Computed values

TiAl [P4/mmm, No. 123], free-standing (110) nanofilm (thickness 0.42 nm), indices of the four-atom cell, 3 atomic layers, both faces Al-terminated | r²SCAN (remark: this method missed its lab check on elements' work functions) | workfunction ϕ: 4.42 eV
periclase (MgO), Mn_Mg, charge +2, 3 unpaired electrons, no free-carrier scattering, 1e20 defects/cm³ | r2SCAN + T-matrix and Boltzmann transport (remark: this method missed its lab check on dopants that give free carriers; the defect's scattering is probably a little low; leaves out scattering by the defect's spin or reorientation) | LTC at 300 K with the defect modelled solely by changes in interatomic force constants: 46.0 W/(m·K)
a-InZnO (In:Zn = 1:3), O atom (neighbours Zn at 1.96 Å (which has 4 O), Zn at 1.99 Å (5 O), Zn at 2.00 Å (4 O), In at 2.34 Å (6 O); 3.44 Å from the defect) at an O vacancy (charge +1; the missing O was bonded to 2 In and 2 Zn; nearest metals Zn at 1.8 Å, Zn at 2.3 Å, In at 2.4 Å, In at 2.6 Å and Zn at 2.8 Å) | r²SCAN (remark: not checked against measurements; a learned potential made the glass; it may ionize in a larger cell; this form is never the stable one in HSE06) | A_iso(¹⁷O): -43.6 MHz | ¹⁷O HFC tensor principal value of least magnitude: -35.5 MHz | intermediate-magnitude principal component of the oxygen-17 hyperfine interaction: -35.8 MHz | principal value of A(¹⁷O) with the largest magnitude: -59.5 MHz
the reaction cyclo[C(CHCH2)CHCHCHCH]* → cyclo[C(CHCH)CHCHCHCH]* + H* on Ni(111) | rev-vdW-DF2 (remark: this method missed its lab check) | transition-state energy relative to the adsorbed reactant: 0.61 eV
InGaZnO4 (amorphous, quench rate = 3 K/ps), In atom (neighbours O at 2.07, 2.11 and 2.18 Å; H at 1.70 Å; nearest metal Ga at 3.32 Å; 1.7 Å from the defect) at interstitial H (charge -1; as H on metal; nearest metals In at 1.7 Å, Zn at 2.5 Å, Ga at 2.7 Å, Ga at 2.7 Å and Ga at 3.6 Å) | LAK on r2SCAN geometries (remark: such values missed their lab check, which had only other elements; a learned potential made the glass; usually not the lowest form at this charge; includes a lasting rearrangement of the glass) | C_Q (e²qQ/h) of ¹¹⁵In: -459 MHz | quadrupole asymmetry parameter η: 0.34
aq. reaction producing HCl + SiH(OH)(SiH3)2 from H2O + SiHCl(SiH3)2, undissociated molecules at 1 mol/L in pure water, no explicit solvent | r2SCAN-D4/SMD//B3LYP-D4 (remark: checked against only a few measurements) | free energy of reaction ΔGr (T = 25 °C): 15.0 kJ mol⁻¹
Ce-doped tetragonal HfO2 (P42/nmc) with 6.25% of the cation sites substituted, clamped to the polar phase's (111) plane at +3% biaxial strain, in its own lowest orientation, one quasi-random Hf30Ce2O64 cell | GGA-PBEsol (remark: the same calculation in r2SCAN+rVV10 missed its lab check; the tetragonal cell is distorted, and is tetragonal only on average) | mean static k value at fixed strain: 26.2 | static permittivity normal to the film at fixed strain, with its fourfold axis at about 55° to the film's normal: 24.3 | ε_min^S (static, smallest principal value): 20.6 | intermediate principal static dielectric constant (strain-clamped): 28.2 | largest principal static dielectric constant at fixed strain: 29.7
gas-phase reaction V(OMe)4 → V(OMe)3 + OMe | CCSD(T)//PBE0-D3(BJ) (remark: not checked against measurements) | BDE_298: 359.4 kJ mol⁻¹